Mn-Rh-Zn compound MnRh5Zn4 [P4/mmm, no. 123]; DFT-r2SCAN (remark: metallic, and in good metals electrons carry most of the heat); B/G ratio 2.34; longitudinal wave speed cL 5.40 km s⁻¹; shear wave velocity 2.82 km s⁻¹; vm 3.15 km s⁻¹; Debye temperature TD 395 K; κph,min 1.1 W m⁻¹ K⁻¹
BaEr2S4 (barium erbium sulfide) [Pnma, no. 62]; DFT-r2SCAN; B/G ratio 1.82; longitudinal wave speed cL 4.54 km s⁻¹; shear wave velocity 2.56 km s⁻¹; vm 2.85 km s⁻¹; Debye temperature TD 289 K; κph,min 0.63 W m⁻¹ K⁻¹